DFT results

We ran r²SCAN+rVV10 on a C atom (bonded to 3 H and C) of intact adsorbed BuPO3H2 on dried a-SiO<sub>2</sub> slab with a free OH coverage of 1.4 nm⁻² and strained Si exposed at the surface (coverage = 0.69/nm2) (remark: one small patch, and a learned potential made the glass; the surface is metastable, as it has a lower form; at best metastable, as a reacted form is lower) and found that its bond length C-H is 1.09 Å, its bond length C-C is 1.52 Å and its height above the adsorbate-free surface's top heavy atom is 2.8 Å.